DFT results

## B_Si at the a-Ti₀.₅₀Si₀.₅₀/Si contact (sample 11, plane 2, site 1, neighbours: 1 Ti, 4 Si)
DFT-r2SCAN results
dopant-induced volume change ΔV: -15.5 Å^3
residual energy after dopant removal: 0.00056 eV
size of the volume change retained after the dopant is taken out: 0.096 Å^3

## Sb for Si in plane 1 (site 3, with 4 Co and 2 Si as neighbours) at a contact of amorphous Co0.50Si0.50 on Si, sample 2
DFT-r2SCAN results
dopant-induced volume change ΔV: 9.54 Å^3
residual energy after dopant removal: 0.00026 eV
size of the volume change retained after the dopant is taken out: 0.0085 Å^3

## As_Si at the a-Co₀.₅₀Si₀.₅₀/Si contact (sample 2, plane 1, site 1, neighbours: 1 Co, 3 Si)
DFT-r2SCAN results
dopant-induced volume change ΔV: 4.09 Å^3
residual energy after dopant removal: 0.00060 eV
size of the volume change retained after the dopant is taken out: 0.059 Å^3

## sample 8 of the contact of amorphous Ti₀.₅₀Si₀.₅₀ on silicon with Si replaced by Ga at plane 5, site 3 (4 Si neighbours)
DFT-r2SCAN results
dopant-induced volume change ΔV: 0.552 Å^3
residual energy after dopant removal: 0.00033 eV
size of the volume change retained after the dopant is taken out: 0.12 Å^3

## sample 17 of the contact of amorphous Ti₀.₅₀Si₀.₅₀ on silicon with Si replaced by As at plane 3, site 4 (4 Si neighbours)
DFT-r2SCAN results
dopant-induced volume change ΔV: 6.27 Å^3
residual energy after dopant removal: 0.00049 eV
size of the volume change retained after the dopant is taken out: 0.11 Å^3

## Ga in a void of the film (site 2, with 1 Ti and 5 Ge as neighbours) at a contact of amorphous Ti0.50Ge0.50 on Ge, sample 1
DFT-r2SCAN results
dopant-induced volume change ΔV: 10.4 Å^3
residual energy after dopant removal: 0.00064 eV
size of the volume change retained after the dopant is taken out: 0.022 Å^3

## B_Si at the a-Zr₀.₅₀Si₀.₅₀/Si contact (sample 2, plane 2, site 2, neighbours: 1 Zr, 4 Si)
DFT-r2SCAN results
dopant-induced volume change ΔV: -19.9 Å^3
residual energy after dopant removal: 0.11 eV
size of the volume change retained after the dopant is taken out: 8.5 Å^3

## amorphous Ti₀.₆₂(Si,Ge)0.38 contact to Si₀.₅Ge₀.₅ with Ga replacing Ge at film site 6 (neighbors: 7 Ti + 2 Si, sample 4)
DFT-r2SCAN results
dopant-induced volume change ΔV: 0.532 Å^3
residual energy after dopant removal: 0.00043 eV
size of the volume change retained after the dopant is taken out: 0.19 Å^3

## Si₀.₅Ge₀.₅/amorphous Ti₀.₃₃(Si,Ge)0.67 interface (sample 2) with As in place of Si at site 1 of layer 1 (neighboring atoms: 2 Ge and 2 Si)
DFT-r2SCAN results
dopant-induced volume change ΔV: 2.00 Å^3
residual energy after dopant removal: 0.00072 eV
size of the volume change retained after the dopant is taken out: 0.11 Å^3

## a-Ti₀.₅₀(Si,Ge)0.50/Si₀.₅Ge₀.₅ (wide contact sample 3, dopant: S on Ge, plane 4, site 5, NN: 1 Ge, 3 Si)
DFT-r2SCAN results
dopant-induced volume change ΔV: -10.5 Å^3
residual energy after dopant removal: 0.00064 eV
size of the volume change retained after the dopant is taken out: 0.16 Å^3

## substitutional Al on Ge site 3 of plane 5, with 1 Ge and 3 Si nearest neighbors, in sample 4 of an amorphous Ti₀.₅₀(Si,Ge)0.50 contact to Si₀.₅Ge₀.₅
DFT-r2SCAN results
dopant-induced volume change ΔV: -1.16 Å^3
residual energy after dopant removal: 0.0016 eV
size of the volume change retained after the dopant is taken out: 1.1 Å^3

## Sn for Si in plane 3 (site 1, with 2 Ge and 2 Si as neighbours) at a contact of amorphous Ti0.50(Si,Ge)0.50 on Si0.5Ge0.5, sample 15
DFT-r2SCAN results
dopant-induced volume change ΔV: 7.51 Å^3
residual energy after dopant removal: 0.00038 eV
size of the volume change retained after the dopant is taken out: 0.13 Å^3